Q: What does Hartree-Fock give for SrPbAlNbO6 (F-43m, No. 216) (remark: doubtful: it includes the strain energy of another functional's geometry)?
A: The formation energy referenced to the Fm-3m phases of Sr2AlNbO6 and Pb2AlNbO6 is 0.650 meV atom⁻¹.